r2SCAN+D3(BJ) run on TaW3S4Se4 [Imm2, no. 44], point defect V_{W}^× (next to 4 S and 2 Se), supercell size: 24 atoms finished: mean density of states in a window of roughly ±0.4 eV centred on EF = 0.209 states/eV per atom
EV93 run on Mg14GaSn [Amm2, no. 38] finished: mean density of states in a window of roughly ±0.4 eV centred on EF = 0.385 states/eV per atom
r2SCAN meta-GGA run on La5YAs6 [C2/m, no. 12], point defect V_{As}^× (site 2 of 2), supercell size: 36 atoms finished: mean density of states in a window of roughly ±0.4 eV centred on EF = 0.246 states/eV per atom
DFT-LDA run on Y4CSeS2 [P2/m, no. 10], point defect B_{S} (site 2 of 2), substitution level 1/8 finished: mean density of states in a window of roughly ±0.4 eV centred on EF = 0.277 states/eV per atom
BEEF-vdW run on Y4Rh3Pd [P4/mmm, no. 123] finished: mean density of states in a window of roughly ±0.4 eV centred on EF = 0.546 states/eV per atom
rVV10 run on Hf2NbSnS8 [P2/m], N substituting for S (next to 1 Hf and 2 Sn), 1 in 16 finished: mean density of states in a window of roughly ±0.4 eV centred on EF = 0.216 states/eV per atom
HSE03 run on Au4In [C2/m, no. 12] finished: mean density of states in a window of roughly ±0.4 eV centred on EF = 0.251 states/eV per atom
r2SCAN meta-GGA run on CrRh4Ga3 [R-3m, no. 166], point defect V_{Ga}^× (14-fold site), supercell size: 32 atoms finished: mean density of states in a window of roughly ±0.4 eV centred on EF = 0.459 states/eV per atom, spin polarization near the Fermi level = 54.30 %, net spin magnetic moment per cell = 12.18 μ_B, maximum spin magnetic moment on a single atom = 2.995 μ_B
DFT (PBEsol) run on SnGe13 [P1, no. 1] finished: mean density of states in a window of roughly ±0.4 eV centred on EF = 0.054 states/eV per atom
BEEF-vdW run on Y2Pt3Cu [P63/mmc] finished: mean density of states in a window of roughly ±0.4 eV centred on EF = 0.433 states/eV per atom
DFT-LDA run on MgHfPtZn [F-43m, no. 216] finished: mean density of states in a window of roughly ±0.4 eV centred on EF = 0.416 states/eV per atom
r2SCAN+rVV10 run on NiAs-type PtSn [P6_3/mmc, no. 194], vanadium substitutional on Sn, substitution level 1/16 (remark: doubtful: the run may have ended in a false, metastable or unconverged electronic or spin state) finished: mean density of states in a window of roughly ±0.4 eV centred on EF = 0.402 states/eV per atom, spin polarization near the Fermi level = 14.28 %, net spin magnetic moment per cell = 2.337 μ_B, maximum spin magnetic moment on a single atom = 2.182 μ_B
DFT (PBEsol) run on IrPd2Te6 [P-31m, no. 162] finished: mean density of states in a window of roughly ±0.4 eV centred on EF = 0.386 states/eV per atom
r2SCAN meta-GGA run on Nb3S4 [P6_3/m, no. 176] finished: mean density of states in a window of roughly ±0.4 eV centred on EF = 0.422 states/eV per atom
HSE06 hybrid DFT run on Nb8RhCo2Sb4 [I-42m], neutral Rh-on-Nb antisite, 30-atom cell finished: mean density of states in a window of roughly ±0.4 eV centred on EF = 0.506 states/eV per atom
rVV10 run on CoNiAl2 [P4/mmm, no. 123] finished: mean density of states in a window of roughly ±0.4 eV centred on EF = 0.488 states/eV per atom, spin polarization near the Fermi level = 13.57 %, maximum spin magnetic moment on a single atom = 0.544 μ_B, magnetocrystalline anisotropy energy (positive for an easy axis) = -0.001 meV atom⁻¹, volumetric magnetocrystalline anisotropy Kmc (positive for easy axis, negative for easy plane) = -0.007 MJ/m³, M_orb for the most magnetic atomic species = 0.017 μ_B
HSE06 hybrid DFT run on V3S4 [P6_3/m, no. 176] finished: mean density of states in a window of roughly ±0.4 eV centred on EF = 0.278 states/eV per atom
HSE06 hybrid DFT run on Nb6PtAl [Pm-3, no. 200], point defect Ga_{Al}, substitution level 1/4 finished: mean density of states in a window of roughly ±0.4 eV centred on EF = 0.974 states/eV per atom
DFT (PBEsol) run on FeZrAs2 [P4/nmm, no. 129] finished: mean density of states in a window of roughly ±0.4 eV centred on EF = 0.629 states/eV per atom
rMS-RPBEl run on Ti3CrPt12 [P4/mmm, no. 123], point defect Hf_{Ti} (site 2 of 2), substitution level 1/6 finished: mean density of states in a window of roughly ±0.4 eV centred on EF = 0.568 states/eV per atom, spin polarization near the Fermi level = 33.83 %, net spin magnetic moment per cell = 6.906 μ_B, maximum spin magnetic moment on a single atom = 3.327 μ_B
DFT (PBEsol) run on VTiTaC3 [P3m1, no. 156], point defect O_{i}^×, supercell size: 24 atoms finished: mean density of states in a window of roughly ±0.4 eV centred on EF = 0.316 states/eV per atom
HSE06 hybrid DFT run on Mg4IrRh3 [R-3m, no. 166], point defect Cd_{Mg} (next to 3 Ir and 5 Rh), substitution level 1/16 finished: mean density of states in a window of roughly ±0.4 eV centred on EF = 0.373 states/eV per atom
MS-PBEl run on YNiAl5 [P4/mmm, no. 123], point defect Hf_{Y}, 25% Hf doping finished: mean density of states in a window of roughly ±0.4 eV centred on EF = 0.326 states/eV per atom
r2SCAN meta-GGA run on SrAu6Ga4 [P-6m2, no. 187], point defect Sn_{Ga} (9-fold site), substitution level 1/12 finished: mean density of states in a window of roughly ±0.4 eV centred on EF = 0.312 states/eV per atom